* Ni_Al substitutional defect at the Σ9 (221)[1-10] symmetric tilt GB in RuAl (CsCl type), solute coverage of one atom per 0.80 nm²: r²SCAN (remark: not checked against measurements) segregation energy from a substitutional site in bulk RuAl (negative if bound) (most stable site) -0.20 eV
* indium gallium oxide (amorphous, 2 In per 1 Ga), In atom (bonded to 6 O; 3.60 Å from the defect) at an O vacancy with one H 4.3 Å away (charge -1; as H on metal; the missing O was bonded to 2 In and 1 Ga; the metals nearest to the vacant site are In at 1.8 Å, In at 2.0 Å, In at 2.2 Å, In at 2.3 Å and In at 3.8 Å): LAK on r2SCAN geometries (remark: such values missed their lab check, which had only other elements; a learned potential made the glass; it may ionize in a larger cell; metals trap two of the electrons, and in HSE06 such forms are almost never as stable as charge +1) quadrupole coupling C_Q of ¹¹⁵In -44 MHz
* zinc on the silicon site near the interface of a-SiO2 on a-InGaZnO4, distance to interface 1 = 1.0 Å, in a-SiO2, O coordination number 4: TASK (remark: one site in one model; one charge is only metastable; not converged with the cell's size; the same calculation in HSE06 missed its lab check) transition level above valence band of amorphous InGaZnO4 (0/-1) -0.23 eV
* diamond (Fd-3m structure) in which bismuth substitutes for 1.56% of the carbon atoms (2.8×10²¹ impurities per cubic centimeter), neutral dopants arranged periodically, fixed undoped r2SCAN cell, without spin-orbit interaction: r²SCAN (remark: not checked against measurements) calculated band gap of the undoped host 4.331 eV
* pre-abstraction complex for Pt(CH3)2(CO)2 + NH2 → Pt(CH2)(CH3)(CO)2 + NH3 (gas phase), multiplicity: doublet: PW6B95-D3(BJ)//ωB97X-D3(BJ) (remark: not checked against measurements) enthalpy at 298 K relative to the separated reactants 0.2 kJ/mol
* wurtzite gallium mononitride, complex of a Be interstitial and a Ca-on-Ga substitution, charge +1, C1 but nearly Cs symmetry, local vibrational mode: the 2nd highest of 9 found about its light atoms: RPBE at r2SCAN's lattice (remark: further local modes may be missing) harmonic wavenumber 825 cm-1
* amorphous Ga-Zn oxide (Ga:Zn = 2:1), Zn atom (bonded to 4 O; 2.93 Å from the defect) at an O vacancy holding one H (charge +1; as H on metal; the missing O was bonded to 3 Ga; nearest metals Ga at 1.7 Å, Ga at 2.1 Å, Ga at 3.0 Å, Ga at 3.0 Å and Zn at 3.1 Å): r²SCAN (remark: not checked against measurements; a learned potential made the glass; without the cell's charged background, about 0.2 eV higher per unit of positive charge; with the core hole its sign may differ) initial-state Zn 1s binding-energy shift (relative to its element's mean in the defect-free film) 0.07 eV, initial-state Zn 1s binding-energy shift (relative to the same atom without the defect) 0.02 eV
* extra Rh atom in organosilicate glass (SiCOH) whose bridges are one-quarter CH2, charge +3 e, most stable site in each amorphous cell, cell-averaged: r²SCAN (remark: the glass is a bond-switching model) Bader charge of Rh 0.40 e, net spin moment 0.0 μB
* cubic copper (Cu) (space group No. 225), gallium impurity atom on the (100) facet, referenced to substitutional Ga on a mid-terrace Cu site in the topmost layer, unreconstructed stepped (9 -1 1) with 11.4 Å terraces and step edges parallel to [011], one Ga every 7.6 Å along the step direction: RPBE on rescaled PBEsol geometries (remark: not checked against measurements) site energy (in place of a step-edge Cu atom) -0.05 eV, site energy (in place of a top-layer Cu atom at the step's foot) 0.08 eV, site energy (attached to the step as an adatom, with the extra Cu atom at the bulk's energy) 0.12 eV, site energy (as an adatom on the terrace, with the extra Cu atom at the bulk's energy) 0.41 eV
* Ba- and W-codoped o-Hf0.5Zr0.5O2 (Pca2₁), Ba at 6.25% and W at 6.25% of the cation sublattice, unstressed, one Hf14Zr14Ba2W2O64 SQS, +P to −P along the lowest unconstrained path located, 32 f.u. switched: r2SCAN+rVV10 volume per cation site (at the transition state) 34.83 Å³, calculated band gap (at the transition state) 3.0 eV
* the gas-phase ion-pair formation e⁻ + FeCpEt(CO)2 → FeCp(CO)2⁻ + C2H5⁺ + e⁻: r2SCAN-D4//ωB97X-D3(BJ) (remark: not checked against measurements; the double hybrid and the other functionals disagree) thermochemical threshold energy at 0 K 8.50 eV
* indium gallium oxide (amorphous, 1 In per 2 Ga), Ga atom (bonded to 4 O; 3.58 Å from the defect) at an O vacancy (charge +2; the missing O was bonded to 1 In and 2 Ga; nearest metals Ga at 1.8 Å, In at 2.1 Å, Ga at 2.6 Å, Ga at 3.2 Å and In at 3.3 Å): r²SCAN (remark: such values missed their lab check; a learned potential made the glass; includes a lasting rearrangement of the glass) quadrupole coupling C_Q of ⁷¹Ga 17.1 MHz, field-gradient asymmetry η 0.47